DFT results

1. Sc₂Ru₆C [No. 225]: LDA total magnetic moment per atom 0.00 μB/atom
2. BaCuSi [No. 198]: r2SCAN total magnetic moment per atom 0.00 μB/atom
3. Tl₂BiIBr₄ [No. 62]: r2SCAN+rVV10 total magnetic moment per atom 0.00 μB/atom
4. MgGa₂SiN₄ [No. 121]: r2SCAN total magnetic moment per atom 0.00 μB/atom
5. PbIn2Te4 [I-4]: r2SCAN total magnetic moment per atom 0.00 μB/atom
6. HgCdO₂ [No. 12]: optB86b-vdW total magnetic moment per atom 0.00 μB/atom
7. AcBiTe [No. 129]: optB86b-vdW total magnetic moment per atom 0.00 μB/atom
8. double perovskite Ba2ScTaO6 [Fm-3m]: HSE06 total magnetic moment per atom 0.00 μB/atom